Computed values

Q: What does LAK on r2SCAN geometries give for a Ga atom (bonded to 5 O; 2.92 Å from the defect) at interstitial H (charge -1; as a hydroxyl; nearest metals Ga at 2.3 Å, Ga at 2.5 Å, Ga at 2.6 Å, Zn at 2.7 Å and Ga at 2.9 Å) in amorphous Ga-Zn oxide (Ga:Zn = 5:1) (remark: such values missed their lab check; a learned potential made the glass; metals trap two of the electrons)?
A: The ⁷¹Ga quadrupolar coupling constant C_Q is -13.4 MHz.

Task: estimate the LAK on r2SCAN geometries result for a Ga atom (bonded to 4 O at 1.81 to 1.90 Å) in amorphous indium-gallium oxide (1:5 In:Ga) (defect-free quenched configuration #7) (remark: such values missed their lab check; a learned potential made the glass).
Answer: ⁷¹Ga quadrupolar coupling constant C_Q 15.5 MHz

Task: estimate the r2SCAN result for a Ga atom (bonded to 4 O; 3.11 Å from the defect) at an O vacancy (charge 0; the missing O was bonded to 2 Ga and 1 Zn; nearest metals Ga at 1.4 Å, Ga at 1.6 Å, Zn at 2.4 Å, Ga at 3.1 Å and Ga at 3.3 Å) in amorphous gallium-zinc oxide (2:1 Ga:Zn) (remark: such values missed their lab check; a learned potential made the glass).
Answer: ⁷¹Ga quadrupolar coupling constant C_Q -8.0 MHz and electric field gradient asymmetry parameter 0.23

Task: estimate the LAK on r2SCAN geometries result for a Ga atom (bonded to 4 O; 3.03 Å from the defect) at an O vacancy holding one H (charge +1; as H on metal; the missing O was bonded to 1 In and 2 Ga; nearest metals Ga at 2.0 Å, In at 2.1 Å, Ga at 2.2 Å, Ga at 3.1 Å and In at 3.6 Å) in a-InGaZnO (In:Ga:Zn = 1:4:1) (remark: such values missed their lab check; a learned potential made the glass; the sign means little, as η is near 1).
Answer: ⁷¹Ga quadrupolar coupling constant C_Q -13.8 MHz

Task: estimate the HSE06 on r2SCAN geometries result for a Ga atom (bonded to 4 O; 3.31 Å from the defect) at an O vacancy (charge +2; the missing O was bonded to 2 In, 1 Ga and 1 Zn; nearest metals In at 2.1 Å, Ga at 2.2 Å, In at 2.3 Å, Zn at 2.6 Å and In at 3.2 Å) in a-InGaZnO (In:Ga:Zn = 2:3:1) (remark: such values missed their lab check; a learned potential made the glass).
Answer: ⁷¹Ga quadrupolar coupling constant C_Q -13.1 MHz

Task: estimate the LAK on r2SCAN geometries result for a Ga atom (bonded to 4 O at 1.85 to 1.88 Å) in amorphous In-Ga oxide (In:Ga = 1:2) (defect-free, quenched sample 8) (remark: such values missed their lab check; a learned potential made the glass).
Answer: ⁷¹Ga quadrupolar coupling constant C_Q 12.4 MHz